First-principles data

compound  symmetry  case  method  remark  ΔE_sub [eV]
monoclinic In6GaAs7  Cm, No. 8  Sn_In (site 6 of 6), 1 out of 18  SevenNet-l3i5+D3(BJ) (machine-learned potential)  -  0.58
triclinic Ba2Ag2Se3  P-1, No. 2  Pb_Ag (site 2 of 2), 1 out of 8  SCAN+rVV10  doubtful: it includes the strain energy of another functional's geometry  1.16
monoclinic La2AgGa10  C2/m, No. 12  Zn_Ga (site 1 of 4), 1 out of 40  DFT (r2SCAN)  -  -0.07
Zr3AlC2 MAX phase  P6_3/mmc, No. 194  Bi_Zr (6-fold site), 1 out of 18  hybrid DFT (HSE06)  -  7.82
pyrite-type RuO2  -  Si_Ru, 1 out of 8  PET-OMat-S (machine-learned potential)  -  -3.02
monoclinic ZrGeO4  C2/c, No. 15  Si_Ge, 1 out of 4  DFT (LDA)  doubtful: it includes the strain energy of another functional's geometry  -3.44
orthorhombic Zr3AlN  Cmcm, No. 63  Ta_Zr (14-fold site), 1 out of 18  rev-vdW-DF2  doubtful: it includes the strain energy of another functional's geometry  0.78
fergusonite LaNbO4  C2/c, No. 15  Au_Nb, 1 out of 4  DFT (LDA)  doubtful: it includes the strain energy of another functional's geometry  11.32
tetragonal LiBr  P4_2/mnm, No. 136  Te_Br, 1 out of 16  DFT-PBEsol  -  3.32
trigonal MgPb3Sn2S6  P3m1, No. 156  Se_S (site 6 of 6), 1 out of 18  r2SCAN+rVV10  doubtful: it includes the strain energy of another functional's geometry  0.39
tetradymite-type Bi2Te2Se  -  I_Se, 1 out of 7  r2SCAN+D3(BJ)  doubtful  0.51
orthorhombic In4N2AsSb  Pmm2, No. 25  P_As, 1 out of 4  MACE-MPA-0 (machine-learned potential)  -  -0.06
trigonal IrSn  P-3m1, No. 164  Pt_Ir, 1 out of 18  SevenNet-l3i5 (machine-learned potential)  -  -0.79
BaSn2Ge2  I4/mmm  Ca substituting for Ba, 1 in 5  optB88-vdW  doubtful: it includes the strain energy of another functional's geometry  0.99
InGaZnO4  R3m  Se substituting for Ga, 1 in 4  vdW-DF-C09  doubtful: it includes the strain energy of another functional's geometry  5.78
Rb2KInF6  I4/m  Si substituting for In, 1 in 4  MACE-MPA-0 (machine-learned potential)  -  -2.73